Computed values

formula  space group  case  method  remark  result  lab value
orthorhombic Np  -  (0 0 1) surface, slab thickness = 5.9 Å  DFT (PBEsol)  -  work function 2.89 eV  -
rhombohedral Ag1 Au2 Ca4 Pd1  No. 166  neutral vacant palladium site (VPd), 32-atom supercell, referenced to the pure elements  PET-MAD-S 1.6 (machine-learned potential)  -  defect formation energy 1.33 eV  -
orthorhombic Bi1 Li1 Na2 O4  No. 69  -  r2SCAN meta-GGA  doubtful: the cell and its end members may not have kept one structure  energy of mixing from Li3BiO4 and Na3BiO4 in the I4/mmm structure 21.93 meV/atom  -
tetragonal Al1 Rh8  No. 139  -  DFT (PBEsol)  -  volume 13.5 Å³/atom  -
orthorhombic Br10 Cl2 Cs1 Ir2 Rb3  No. 25  -  r2SCAN meta-GGA  -  volume 31.8 Å³/atom  -
tetragonal Br1 P1 Zn2  No. 122  neutral vacant zinc site (VZn), calculated in a cell of 32 atoms  r2SCAN meta-GGA  -  mean outward shift of the defect site's first shell of neighbours -0.688 Å; largest shift of a host atom 1.222 Å  -
IrNi2Ge  P4/mmm  -  MS0  -  density of states within about 0.4 eV of the Fermi level 0.703 states/eV per atom  -
trigonal Co1 Se2 Zr6  No. 157  neutral interstitial hydrogen atom (Hᵢ), calculated in a cell of 27 atoms  HSE06 hybrid DFT  -  density of states within about 0.4 eV of the Fermi level 0.458 states/eV per atom  -
wurtz-stannite Cu₂CdSiS₄  -  cadmium-site yttrium (YCd), substitution level 1/4  HSE06 hybrid DFT  doubtful: the moment doesn't fit the electron count, so bands are partly filled on this k-mesh  calculated widest gap near the Fermi level 2.347 eV; calculated gap between filled and empty levels 0.000 eV; net spin moment of the cell 0.750 μB; largest spin moment on one atom 0.331 μB  undoped Cu2CdSiS4 (orthorhombic, Pmn21): band gap = 2.45 eV
hexagonal Al3 Rh1  No. 194  (112̄0) surface, slab thickness = 4.3 Å  PBEsol+DMFT  -  largest lasting moment of a d shell in the paramagnet 0.021 μB; largest instantaneous moment of a d shell 1.099 μB; mass enhancement of the quasiparticles 1.031  -
hexagonal As1 P1 Sc2  No. 194  (112̄0) surface, slab thickness = 7.5 Å  r2SCAN meta-GGA  -  mean distance to the nearest neighbour 2.588 Å; distance between the film's outermost nuclei 5.856 Å; shortest distance between two atoms 2.552 Å  -
orthorhombic Mo3 Nb2 Ta1  No. 51  (1 0 0) surface, slab thickness = 9.1 Å  DFT-LDA  doubtful  density of states within about 0.2 eV of the Fermi level 0.924 states/eV per atom  -
monoclinic Ba1 Pd1 S1 Se1  No. 11  -  AM05  doubtful: the gap is so narrow that the bands may be inverted  mean electron mass 0.60 m_e  -
orthorhombic Ca1 In2 Pd1  No. 63  (0 0 1) surface, slab thickness = 15.5 Å  r2SCAN meta-GGA  -  density of states within about 0.2 eV of the Fermi level 0.518 states/eV per atom  -
Nb2W2S5Se3  P1  As substituting for Se (site 3 of 3), 1 in 6  r²SCAN+rVV10  -  density of states within about 0.4 eV of the Fermi level 0.517 states/eV per atom  -
rhombohedral Ag1 Ni2 Sn4  No. 166  nickel-site manganese (MnNi), substitution level 1/8  r2SCAN meta-GGA  -  substitution energy 0.83 eV  -
monoclinic Eu1 O8 Rb1 S2  No. 15  neutral vacant oxygen site (VO) (site 2 of 4), 48-atom supercell, referenced to the pure elements  HSE06 hybrid DFT  doubtful: it includes the strain energy of another functional's geometry  defect formation energy 3.96 eV  -
orthorhombic Ba4 Mn1 O8 Ta1  No. 65  neutral interstitial hydrogen atom (Hᵢ), calculated in a cell of 28 atoms  r2SCAN meta-GGA  -  net spin moment of the cell 9 μB; largest spin moment on one atom 4.414 μB  -
trigonal Br6 Cs1 Ge1 Sb1  No. 149  (112̄0) surface, slab thickness = 10.8 Å  HSE06 hybrid DFT  -  ionization energy 6.72 eV  -
MnCu4S5  I-4  (100) surface, 16.2 Å film  HSE06 hybrid DFT  -  calculated band gap 0.00 eV  -
ZnAl3  -  (110) film, about 8 Å thick ({100} on the underlying cubic axes), with In for the outermost Al  DFT (PBEsol)  doubtful  density of states within about 0.2 eV of the Fermi level 0.468 states/eV per atom  -
tetragonal In1 Ir4 Y5  No. 123  -  r2SCAN meta-GGA  -  lattice constant a 3.355 Å; lattice constant c 18.91 Å; density 10.36 g/cm³; mean distance to the nearest neighbour 2.985 Å; shortest distance between two atoms 2.926 Å  -
orthorhombic Ge2 Pt3  No. 63  platinum-site rhenium (RePt) (10-fold site), x_Re = 16.7%  r²SCAN+SOC  -  density of states within about 0.4 eV of the Fermi level 0.459 states/eV per atom  -
Cu1 Ni1 Te1  -  (001)-cut slab, film thickness ~12 Å, plane indexed on the ordered lattice, Ag replacing the outermost Cu atoms  HSE06 hybrid DFT  -  calculated band gap 0.00 eV  -